DFT results

At the RPBE level, tetragonal tungsten silicide W$_5$Si$_3$ (I4/mcm) (W$_5$Si$_3$-type, (110)[001] shear, other stress components relaxed) (remark: the same calculation in r2SCAN missed its lab check) shows an ideal shear strength (first peak of the true stress) of 14.5 GPa.